Crystal  Symmetry  System  Theory  E<sub>surf</sub> [J/m^2]
manganese gallium silicide (Mn<sub>5</sub>Ga<sub>2</sub>Si)  I4/mmm, no. 139  (114) face  DFT-r2SCAN  1.40